Simulation summary

With harmonic transition-state theory on optB88-vdW//rev-vdW-DF2, we obtain for the elementary step cyclo[CH₂CH₂CH₂CH₂CH₂CH₂CHCH]* → cyclo[CH₂CH₂CH₂CHCH₂CH₂CHCH]* + H* on the Rh(211) surface (remark: the same calculation in rev-vdW-DF2 missed its lab check on barriers) a log10 of the forward rate constant in s⁻¹ (200 °C) of 6.4, a log10 of the forward rate constant in s⁻¹ (300 °C) of 7.4, a log10 of the forward rate constant in s⁻¹ (400 °C) of 8.1, a log10 of the backward rate constant in s⁻¹ (300 °C, per site at unit coverages) of 7.7 and a log10 of the reaction probability per collision from the gas (300 °C) of 0.0.
With harmonic transition-state theory on RPBE//rev-vdW-DF2, we obtain for the reaction Ti(CH3CH(CH3)O)4* → Ti(CH3CH(CH3)O)3(CH3C(CH3)O)* + H* on Al-terminated γ-TiAl(110) a log10 of the forward rate constant in s⁻¹ (200 °C) of -2.5, a log10 of the forward rate constant in s⁻¹ (300 °C) of 0.4, a log10 of the forward rate constant in s⁻¹ (400 °C) of 2.4, a log10 of the backward rate constant in s⁻¹ (300 °C, per site at unit coverages) of 3.5 and a log10 of the reaction probability per collision from the gas (300 °C) of -18.8.
With harmonic transition-state theory on RPBE//rev-vdW-DF2, we obtain for the conversion of adsorbed CCHCCHO and adsorbed oxygen into adsorbed CCHCCO and adsorbed OH on Ru(101̄5) (remark: a much lower path may exist) a log10 of the forward rate constant in s⁻¹ (200 °C, per site at unit coverages) of -7.2, a log10 of the forward rate constant in s⁻¹ (300 °C, per site at unit coverages) of -3.6, a log10 of the forward rate constant in s⁻¹ (400 °C, per site at unit coverages) of -1.0 and a log10 of the backward rate constant in s⁻¹ (300 °C, per site at unit coverages) of -0.6.
Calculations on dissociation of adsorbed CH₂OH into CHOH* and H* on Al-terminated Al₃Ti(110) with harmonic transition-state theory on r2SCAN+rVV10//rev-vdW-DF2 (remark: the same calculation in rev-vdW-DF2 missed its lab check on barriers) yield a log10 of the forward rate constant in s⁻¹ (200 °C) of 3.0, a log10 of the forward rate constant in s⁻¹ (300 °C) of 4.7, a log10 of the forward rate constant in s⁻¹ (400 °C) of 5.9 and a log10 of the backward rate constant in s⁻¹ (300 °C, per site at unit coverages) of 10.2.
Calculations on the reaction Hacac* → acac* + H* on Al/Sc-terminated Al3Sc(111) (Hacac: acetylacetone (enol), acac: acetylacetonate) with harmonic transition-state theory on rev-vdW-DF2 (remark: this method missed its lab check on barriers) yield a log10 of the forward rate constant in s⁻¹ (200 °C) of 9.6, a log10 of the forward rate constant in s⁻¹ (300 °C) of 10.1, a log10 of the forward rate constant in s⁻¹ (400 °C) of 10.4, a log10 of the backward rate constant in s⁻¹ (300 °C, per site at unit coverages) of -1.5 and a log10 of the reaction probability per collision from the gas (300 °C) of 0.0.
With harmonic transition-state theory on rev-vdW-DF2, we obtain for Al(N(CH₃)₂)Cl* and Cl* formation from Al(N(CH₃)₂)Cl₂* on the CoAl(110) surface terminated by aluminum and cobalt (remark: this method missed its lab check on barriers) a log10 of the forward rate constant in s⁻¹ (200 °C) of 12.2, a log10 of the forward rate constant in s⁻¹ (300 °C) of 12.3, a log10 of the forward rate constant in s⁻¹ (400 °C) of 12.3, a log10 of the backward rate constant in s⁻¹ (300 °C, per site at unit coverages) of 9.6 and a log10 of the reaction probability per collision from the gas (300 °C) of 0.0.
Calculations on N₂H₄* + F* → NH₂NH* + HF* on Ir(111) (11.6 F/nm² precoverage) (simulation cell of 1.03 nm² in the surface plane) with harmonic transition-state theory on r2SCAN+rVV10//rev-vdW-DF2 (remark: the same calculation in rev-vdW-DF2 missed its lab check on clean surfaces' barriers; a lower minimum lies just before the saddle; may be too fast, as any rise to the separated fragments isn't counted) yield a log10 of the forward rate constant in s⁻¹ (200 °C, per site at unit coverages) of 7.1, a log10 of the forward rate constant in s⁻¹ (300 °C, per site at unit coverages) of 8.2 and a log10 of the forward rate constant in s⁻¹ (400 °C, per site at unit coverages) of 8.9.
With harmonic transition-state theory on rev-vdW-DF2, we obtain for Ta(CH₃)₂NCl₂* dissociation into Ta(CH₃)₂Cl₂* and N* on the N-terminated ε-TaN(101̄1) surface (remark: this method missed its lab check on barriers; a lower path, on which other bonds change too, may exist; the barrier may be too low, as DFT didn't follow the whole path) a log10 of the forward rate constant in s⁻¹ (200 °C) of -3.1, a log10 of the forward rate constant in s⁻¹ (300 °C) of -0.3, a log10 of the forward rate constant in s⁻¹ (400 °C) of 1.7 and a log10 of the backward rate constant in s⁻¹ (300 °C, per site at unit coverages) of 3.4.